Computed values

Cr2Fe3CoGa2C2 [Fmmm] by GGA-PBEsol -> energy relative to the composition-weighted average of CrCo2GaC and CrFe2GaC in their P4/mmm forms 0.461 meV/atom, Voigt-Reuss-Hill Poisson ratio ν_VRH 0.267, polycrystalline longitudinal elastic wave velocity v_l 7.087 km/s, v_t (polycrystal) 3.999 km/s, elastic-constant Debye temperature T_D 603.9 K